Computed values

Task: estimate the PET-MAD-S 1.6 (machine-learned potential) result for PbSnSSe [R-3m, No. 166] (-3% equibiaxial strain in (0001), other strain components zero).
Answer: lowest optical phonon at the zone centre (negative if imaginary) 42.29 cm⁻¹

Task: estimate the PBEsol result for ordered Ti1.5Zr1.5Au [R32, No. 155] (remark: without LO-TO splitting).
Answer: highest zone-center phonon 279 cm-1

Task: estimate the r²SCAN result for rocksalt sodium bromide [Fm-3m, No. 225] (+3.38% [110]/[001] shear strain).
Answer: energy relative to the unstrained cell 1.019 meV/atom and shear stress 0.368 GPa

Task: estimate the LDA result for hafnium nickel stannide [P63/mmc, No. 194].
Answer: density of states within about 0.2 eV of the Fermi level 0.860 states/eV per atom